{"compound": "Sr(PF6)2", "space_group": "#115", "method": "r²SCAN+rVV10", "average Bader charge of Sr [e]": 1.77, "average Bader charge of P [e]": 3.99, "average Bader charge of F [e]": -0.81}
{"compound": "Ba3Fe10SnO20", "space_group": "#12", "method": "DFT-HSE06", "theoretical VBM–CBM gap [eV]": 3.79}
{"compound": "Mg3Pd2Zn2Ga4", "space_group": "#164", "method": "DFT-r2SCAN", "n(Pd 4d) per atom summed over filled states": 9.4, "DOS-weighted average of E − EF over occupied Pd 4d states [eV]": -3.81, "n(Zn 3d) per atom summed over filled states": 10, "DOS-weighted average of E − EF over occupied Zn 3d states [eV]": -7.50, "n(Ga 4s) per atom summed over filled states": 1.5, "DOS-weighted average of E − EF over occupied Ga 4s states [eV]": -6.58}
{"compound": "Sc3AgC", "space_group": "#167", "method": "DFT-r2SCAN", "orbital-resolved DOS at EF for Sc 3d (eV⁻¹ per Sc atom)": 1.17, "orbital-resolved DOS at EF for Ag 4d (eV⁻¹ per Ag atom)": 0.058, "orbital-resolved DOS at EF for C 2p (eV⁻¹ per C atom)": 0.11}
{"compound": "Ba3Mn2HfO9", "space_group": "#194", "method": "r²SCAN+U shifted to the HSE06 gap", "RI (long-wavelength limit)": 2.20, "high-frequency dielectric constant": 4.83, "real refractive index (589 nm)": 2.28, "optical anisotropy Δn in the long-wavelength limit": 0.068, "birefringence at a wavelength of 589 nm": 0.084, "Abbe number": 20}
{"compound": "TiPt2Zn", "space_group": "Pmmn", "method": "DFT-r2SCAN", "heat of formation [eV/atom]": -0.90}
{"compound": "LaGdO2Br2", "space_group": "#99", "method": "r²SCAN+rVV10 shifted to the HSE06 gap", "ordinary index no at 589 nm (E ⊥ c)": 2.10, "refractive index nc at 589 nm": 2.04}
{"compound": "Rh2ZnSi", "space_group": "#123", "method": "DFT-r2SCAN", "modulus of rigidity [GPa]": 79.0, "modulus of elasticity [GPa]": 210, "lateral contraction ratio ν": 0.33, "D_calc [g/cm^3]": 9.58, "bulk modulus of elasticity [GPa]": 204, "A^U": 1.0}